First-principles data

We ran r²SCAN on Rb₂MgSn [Cmcm, orthorhombic] and found that its E(VB) − E(VB−1) is 0.21 eV.
We ran r2SCAN+rVV10 on CsNd₂CuS₄ [Cmcm, orthorhombic] and found that its E(VB) − E(VB−1) is 0.00 eV.
When Rb₃PaO₄ [Cmmm, orthorhombic] is calculated with r²SCAN, the E(VB) − E(VB−1) is 0.58 eV.
We ran r2SCAN+rVV10 on C₁₂H₁₂O₂ [P2₁/c, monoclinic] and found that its E(VB) − E(VB−1) is 0.00 eV.
We ran r²SCAN on Na3Ag3ZnCl8 [R-3m] and found that its E(VB) − E(VB−1) is 0.00 eV.
We ran r²SCAN on tetragonal double perovskite Sr₂GaSbO₆ and found that its E(VB) − E(VB−1) is 0.00 eV.
We ran r2SCAN+rVV10 on Ba₆PtS₅ [C2/m, monoclinic] and found that its E(VB) − E(VB−1) is 0.00 eV.
When Sr₃ZrTi₂O₉ [C2/m, monoclinic] is calculated with r²SCAN, the E(VB) − E(VB−1) is 0.00 eV.
We ran r²SCAN on Ba₂ZrO₄ [Pbam, orthorhombic] and found that its E(VB) − E(VB−1) is 0.00 eV.
We ran r2SCAN+rVV10 on K4Tb3TmSe8 [R-3m] and found that its E(VB) − E(VB−1) is 0.00 eV.
We ran r2SCAN+rVV10 on Ba₂GeBi₂ [P2₁/c, monoclinic] and found that its E(VB) − E(VB−1) is 0.25 eV.
We ran r²SCAN on TbErCu2O4 [P-3m1] and found that its E(VB) − E(VB−1) is 0.00 eV.
We ran r²SCAN on AlNb₃(PO₄)₆ [R3, rhombohedral] and found that its E(VB) − E(VB−1) is 0.02 eV.
When NaAgZrTe3 [P21/m] is calculated with r2SCAN+rVV10, the E(VB) − E(VB−1) is 0.18 eV.
We ran r²SCAN on AuScSnSeS2 [Cmcm] and found that its E(VB) − E(VB−1) is 0.15 eV.
When Fr2Zn2Se3 [C2/m] is calculated with r2SCAN+rVV10, the E(VB) − E(VB−1) is 0.47 eV.